Computed values

Al3NiFe2 (P4/mmm, no. 123), Sn replacing Al (next to 6 Al, 4 Fe and 4 Ni), on 1 of 12 sublattice sites
functional: GGA-PBEsol
near-Fermi-level density of states (DOS, window half-width ≈ 0.4 eV): 0.801 states/eV per atom
spin polarization around the Fermi energy: -30.63 %
total magnetic moment per cell: 2.892 μ_B
largest local magnetic moment (spin contribution): 0.433 μ_B

Al4Co4Rh2Ru2Ti3Ta (Fmm2, no. 42)
functional: WC
remark: doubtful: it includes the strain energy of another functional's geometry
energy relative to the composition-weighted average of Ti2RuRhCo2Al2 and Ta2RuRhCo2Al2 in their P-4m2 forms: 0.602 meV atom⁻¹

MnCdBr4 (R-3m, no. 166), neutral interstitial H, 24-atom simulation cell
functional: r²SCAN+rVV10
maximum atomic displacement in the host lattice: 0.539 Å

SBN50 (P2/m, no. 10)
functional: SevenNet-0 (machine-learned potential)
Debye characteristic temperature from elastic data: 412.1 K